Simulation summary

According to LDA, InGaGe2Te6 in P312, trigonal has a formation energy of -0.13 eV atom⁻¹.

According to r²SCAN+rVV10, neutral V_Se (site 2 of 3) in Ta2PdSe6 in C2/m, monoclinic (vs. pure elements, 27 atoms/cell) has a formation energy E_f of 2.40 eV.

At the HISS level, the (010) surface of MgHg2S3 in Imm2 (6.1 Å film) shows a valence band maximum below the vacuum level of 6.86 eV.

At the r²SCAN+SOC level, Al substituting for In in Ti4InSnC2 in P-6m2 (1 in 4) shows a mean density of states in a window of roughly ±0.4 eV centred on EF of 0.403 states/eV per atom.